Simulation summary

[r²SCAN+rVV10 with HSE06 band edges] I41/amd NbBO4(100) on P4mm BaTiO3(110): VBO (NbBO4 − BaTiO3) = -0.125 eV, CBO (NbBO4 − BaTiO3) = 0.894 eV
[r²SCAN+rVV10 with HSE06 band edges] PbTi3O7(001)/BP(111)A heterojunction, fit 2: VBO (PbTi3O7 − BP) = -1.85 eV, CBO (PbTi3O7 − BP) = -0.511 eV
[r²SCAN+rVV10 with HSE06 band edges] SiO2(001) (I-42d)/CdBr2(0001) [4H polytype] heterojunction: VBO (SiO2 − CdBr2) = -1.14 eV, CBO (SiO2 − CdBr2) = 2.80 eV
[r²SCAN+rVV10 with HSE06 band edges] cubic GaN(110)/Ba3P4(100) heterojunction: VBO (GaN − Ba3P4) = -1.62 eV, CBO (GaN − Ba3P4) = 0.318 eV
[r²SCAN+rVV10 with HSE06 band edges] FeP2(101)/cubic CdS(100) heterojunction: VBO (FeP2 − CdS) = 0.609 eV, CBO (FeP2 − CdS) = 0.114 eV
[r²SCAN+rVV10 with HSE06 band edges] Ta3I7(110)/HfS2(0001) heterojunction: VBO (Ta3I7 − HfS2) = 1.37 eV, CBO (Ta3I7 − HfS2) = 0.771 eV
[r²SCAN+rVV10 with HSE06 band edges] GaP(100)/SrO(100) heterojunction: VBO (GaP − SrO) = 2.07 eV, CBO (GaP − SrO) = -0.491 eV
[r²SCAN+rVV10 with HSE06 band edges] Ca2ZnN2(001)/MgTiO3(10-14) heterojunction: VBO (Ca2ZnN2 − MgTiO3) = 4.29 eV, CBO (Ca2ZnN2 − MgTiO3) = 0.622 eV
[r²SCAN+rVV10 with HSE06 band edges] Ca2Sn(001)/trigonal SiO2(10-10) heterojunction: VBO (Ca2Sn − SiO2) = 5.16 eV, CBO (Ca2Sn − SiO2) = -2.32 eV
[r²SCAN+rVV10 with HSE06 band edges] R-3m YOF(0001) on R-3m CaUO4(01-12): VBO (YOF − CaUO4) = 0.346 eV, CBO (YOF − CaUO4) = 3.42 eV
[r²SCAN+rVV10 with HSE06 band edges] Ag2SiS3(10-1)/WSe2(0001) heterojunction: VBO (Ag2SiS3 − WSe2) = -1.04 eV, CBO (Ag2SiS3 − WSe2) = 0.0549 eV
[r²SCAN+rVV10 with HSE06 band edges] Pnma BaI2(101) on Pc Ag2ZnSiO4(010): VBO (BaI2 − Ag2ZnSiO4) = 0.151 eV, CBO (BaI2 − Ag2ZnSiO4) = 1.87 eV
[r²SCAN+rVV10 with HSE06 band edges] RuAl2(001)/rhombohedral Al2O3(0001) heterojunction: VBO (RuAl2 − Al2O3) = 4.52 eV, CBO (RuAl2 − Al2O3) = -3.08 eV
[r²SCAN+rVV10 with HSE06 band edges] AlP(110)/Cu2CdSnS4(103) heterojunction, fit 3: VBO (AlP − Cu2CdSnS4) = -0.131 eV, CBO (AlP − Cu2CdSnS4) = 1.06 eV
[r²SCAN+rVV10 with HSE06 band edges] BaF2(111)/BaMg2P2(0001) heterojunction: VBO (BaF2 − BaMg2P2) = -5.84 eV, CBO (BaF2 − BaMg2P2) = 1.24 eV
[r²SCAN+rVV10 with HSE06 band edges] Bi2MoO6(100)/MgAl2O4(110) heterojunction: VBO (Bi2MoO6 − MgAl2O4) = 0.599 eV, CBO (Bi2MoO6 − MgAl2O4) = -3.63 eV
[r²SCAN+rVV10 with HSE06 band edges] YAlO3(001)/BaSnO3(110) heterojunction, fit 2: VBO (YAlO3 − BaSnO3) = -0.127 eV, CBO (YAlO3 − BaSnO3) = 4.64 eV
[r²SCAN+rVV10 with HSE06 band edges] MoO3(100)/CsO(011) heterojunction: VBO (MoO3 − CsO) = -2.44 eV, CBO (MoO3 − CsO) = -2.47 eV
[r²SCAN+rVV10 with HSE06 band edges] Mg2Ge(111)/BaO(100) heterojunction: VBO (Mg2Ge − BaO) = 3.06 eV, CBO (Mg2Ge − BaO) = 0.258 eV
[r²SCAN+rVV10 with HSE06 band edges] P21/m HfSe3(001) on P42/nmc ZrO2(100): VBO (HfSe3 − ZrO2) = 0.866 eV, CBO (HfSe3 − ZrO2) = -4.00 eV
[r²SCAN+rVV10 with HSE06 band edges] cubic CsPbBr3(110)/BaZrO3(110) heterojunction, fit 2: VBO (CsPbBr3 − BaZrO3) = 3.40 eV, CBO (CsPbBr3 − BaZrO3) = -0.255 eV
[r²SCAN+rVV10 with HSE06 band edges] Na2S(110)/SnO2(100) heterojunction: VBO (Na2S − SnO2) = 0.765 eV, CBO (Na2S − SnO2) = 1.50 eV
[r²SCAN+rVV10 with HSE06 band edges] K3Sb(0001)/Si(111) heterojunction, fit 4: VBO (K3Sb − Si) = 0.205 eV, CBO (K3Sb − Si) = -0.0418 eV
[r²SCAN+rVV10 with HSE06 band edges] monoclinic Al2O3(100)/InSb(100) heterojunction: VBO (Al2O3 − InSb) = -4.32 eV